{"compound": "BiTeCl", "space_group": "P63mc", "system": "sheet, 2 layers", "method": "rev-vdW-DF2", "remark": "doubtful", "electron affinity [eV]": 4.21}
{"compound": "NbVO5", "space_group": "P4/nmm, No. 129", "system": "(100) surface, 16.9 Å film", "method": "DFT (LDA)", "electron affinity [eV]": 6.05}
{"compound": "fergusonite GdTaO4", "space_group": "C2/c, No. 15", "system": "(110) surface, 4.8 Å film", "method": "DFT-PBEsol", "electron affinity [eV]": 2.27}
{"compound": "ZrS2", "system": "(001) film, about 13 Å thick, with O for the outermost S", "method": "DFT-PBEsol", "electron affinity [eV]": 4.81}
{"compound": "In3Ga2As4Sb", "space_group": "R3m", "system": "(11-20) surface, 6.4 Å film", "method": "DFT (LDA)", "electron affinity [eV]": 4.66}
{"compound": "stibnite Sb2S3", "space_group": "Pnma", "system": "sheet, 1 layer", "method": "HSE06@PBE", "electron affinity [eV]": 3.87}
{"compound": "NaSe", "space_group": "P63/mmc, No. 194", "system": "(11-20) surface, 11.6 Å film", "method": "DFT-PBEsol", "electron affinity [eV]": 3.58}
{"compound": "RbBi2Br7", "space_group": "P-1, No. 2", "system": "(100) surface, 14.7 Å film", "method": "vdW-DF3-opt1", "electron affinity [eV]": 4.40}
{"compound": "TlSe-type KInS2", "system": "(101) surface, 12.6 Å film", "method": "DFT (LDA)", "electron affinity [eV]": 2.82}
{"compound": "Mg2C3", "space_group": "C2/m", "system": "(010) surface, 9.3 Å film", "method": "N12", "electron affinity [eV]": 2.21}
{"compound": "In2AlAs3", "space_group": "Imm2, No. 44", "system": "(010) surface, 18.9 Å film", "method": "DFT-PBEsol", "electron affinity [eV]": 4.24}
{"compound": "Ag2HfCl6", "system": "two-dimensional (2D) nanosheet", "method": "DFT-HSE06", "electron affinity [eV]": 3.81}
{"compound": "Al2TeSe", "system": "two-dimensional (2D) nanosheet", "method": "DFT-PBEsol", "electron affinity [eV]": 3.39}
{"compound": "Na2ThAs2", "space_group": "P-3m1", "system": "(10-11) surface, 10.3 Å film", "method": "HISS", "electron affinity [eV]": 4.28}
{"compound": "Sn5S6Se4", "system": "nitrogen replacing sulfur (site 2 of 3) in a sheet, 1 in 12", "method": "HSE12", "remark": "doubtful", "electron affinity [eV]": 4.93}
{"compound": "scheelite-type NaReO4", "system": "(001) surface, 8.7 Å film", "method": "DFT-PBEsol", "electron affinity [eV]": 4.55}
{"compound": "SnHgS2", "space_group": "P-3m1, No. 164", "system": "(11-20) surface, 9.1 Å film", "method": "rev-vdW-DF2", "electron affinity [eV]": 4.96}
{"compound": "Pb2Sn2S3Se", "space_group": "R-3m", "system": "(10-10) surface, 4.8 Å film", "method": "HISS", "electron affinity [eV]": 4.00}
{"compound": "hashemite (BaCrO4)", "system": "(100) surface, 9.0 Å film", "method": "DFT-PBEsol", "electron affinity [eV]": 3.15}
{"compound": "Ca2Hf3O8", "space_group": "C2/m, No. 12", "system": "(100) surface, 5.2 Å film", "method": "HSEsol", "electron affinity [eV]": 0.67}
{"compound": "Ta2VO6", "space_group": "P-31m, No. 162", "system": "(11-20) surface, 10.3 Å film", "method": "LDA+U", "electron affinity [eV]": 4.40}
{"compound": "SrTcO3", "space_group": "C2/m", "system": "(110) surface, 10.4 Å film", "method": "DFT-PBEsol", "electron affinity [eV]": 3.19}
{"compound": "LiGeBiTe3", "space_group": "P3m1", "system": "(11-20) surface, 4.3 Å film", "method": "LAK", "electron affinity [eV]": 3.37}
{"compound": "NiSeS", "space_group": "P213, No. 198", "system": "(001) surface, 5.7 Å film", "method": "DFT-HSE06", "remark": "doubtful", "electron affinity [eV]": 4.68}